Calculated properties

Crystal  System  Method  Remark  Energy of the transition state less that on the clean surface, both relative to the gas [eV]
reaction NH3* → NH2* + H* on Ru(0001) precovered with 1.9 chd per nm²  1.59 nm² cell, chd: 1,3-cyclohexadiene  r2SCAN+rVV10//rev-vdW-DF2  the same calculation in rev-vdW-DF2 missed its lab check on clean surfaces' barriers; the clean surface's cell may differ in width  0.38
MoOCl4* → MoCl4* + O* on Mo(110) already carrying 8.0 × 10¹⁴ Cl adatoms/cm²  supercell area of 1.12 nm²  RPBE//rev-vdW-DF2  the layer rearranges into a higher form than its reference, and a lower one may exist; it binds differently on the clean surface  4.64